ZrTiN2 (No. 187) / r2SCAN+SOC (remark: doubtful) / average Fermi velocity: 4.173 10⁵ m/s
hcp Co (P63/mmc), -1.2% biaxial strain in the (0001) plane / PBEsol (remark: doubtful) / average Fermi velocity: 3.484 10⁵ m/s
Ag3Sb (Pmm2), +1% biaxial strain in the (100) plane / r²SCAN (remark: doubtful) / average Fermi velocity: 8.434 10⁵ m/s / ΔE vs. the undeformed cell: 1.157 meV per atom
TaTiIr2 (P4/mmm) / PBEsol (remark: doubtful) / average Fermi velocity: 4.045 10⁵ m/s
HfTiSiGe (Pmmm) / PBEsol (remark: doubtful) / average Fermi velocity: 3.760 10⁵ m/s
AuGaTe2 (No. 160), at the lattice parameters of AuInTe2 / PBE / average Fermi velocity: 3.514 10⁵ m/s
TiTaRu2 (No. 225) / revPBE / average Fermi velocity: 3.337 10⁵ m/s
simple cubic Sn, external pressure of 0.5 GPa / r²SCAN (remark: doubtful) / average Fermi velocity: 13.72 10⁵ m/s
RbLiAu2 (No. 123), external pressure of 4 GPa / PBE+D3(BJ) (remark: doubtful) / average Fermi velocity: 5.870 10⁵ m/s
SnBi (No. 225) / WC (remark: doubtful) / average Fermi velocity: 12.87 10⁵ m/s
L12 LaPd3 (Pm-3m), -1% biaxial strain in the (001) plane / LDA (VWN) / average Fermi velocity: 7.483 10⁵ m/s
rock salt CeO, ε_biax = -0.5% in the (111) plane / PBE+SOC / average Fermi velocity: 1.604 10⁵ m/s
Ge3C (R3m) / PBEsol (remark: doubtful) / average Fermi velocity: 4.701 10⁵ m/s
InBP2 (P-6m2) / rVV10 / average Fermi velocity: 2.966 10⁵ m/s
L12 TiPd3 / PBE / average Fermi velocity: 2.398 10⁵ m/s
L11 NiCu (No. 166) / PBE / average Fermi velocity: 3.416 10⁵ m/s / maximum local spin moment: 0.168 μB
Ti2GeSi (P4/mmm), at 8 GPa / revTPSS (remark: doubtful) / average Fermi velocity: 4.000 10⁵ m/s
AuTlSeTe (No. 156), external pressure of 2 GPa / PBE / average Fermi velocity: 2.671 10⁵ m/s
VWSb2 (No. 164) / PBE / average Fermi velocity: 2.776 10⁵ m/s / spin polarization P close to the Fermi level: -36.51 % / maximum local spin moment: 1.622 μB
SbO2Br (P4/mmm) / PBE / average Fermi velocity: 2.331 10⁵ m/s
Li2ScTa (No. 25) / r²SCAN / average Fermi velocity: 3.562 10⁵ m/s
L12 Au3Ni (Pm-3m), at 8 GPa / PBEsol / average Fermi velocity: 5.146 10⁵ m/s
NiFe (No. 166) / LDA (remark: doubtful) / average Fermi velocity: 3.175 10⁵ m/s
Hf2GaAl (Cmmm), +2% biaxial strain in the (010) plane, other dimensions held / PBE (remark: doubtful) / average Fermi velocity: 4.342 10⁵ m/s
SiSbCl (No. 156) / r2SCAN+rVV10 / average Fermi velocity: 4.204 10⁵ m/s
InGaNSb (No. 156), +1% biaxial strain in (0001), no Poisson relaxation / PBEsol (remark: doubtful) / average Fermi velocity: 4.276 10⁵ m/s
GaAl (No. 166), ε_biax = -2% in the (0001) plane / PBE+D4 (remark: doubtful) / average Fermi velocity: 14.28 10⁵ m/s
cubic NbN / PBE / average Fermi velocity: 8.600 10⁵ m/s
BePbSTe (No. 160), +2.4% strain applied along the [11-20] axis / vdW-DF-cx / average Fermi velocity: 10.66 10⁵ m/s
L12 AuAg3 (No. 221) / r²SCAN (remark: doubtful) / average Fermi velocity: 11.25 10⁵ m/s
ZrMoN2 (P-6m2), +2% biaxial strain in the (10-10) plane / PBE (remark: doubtful) / average Fermi velocity: 2.463 10⁵ m/s
hcp Mg (No. 194), ε_biax = -3.6% in the (11-20) plane / rVV10 (remark: doubtful) / average Fermi velocity: 9.759 10⁵ m/s / ΔE vs. the undeformed cell: 12.63 meV per atom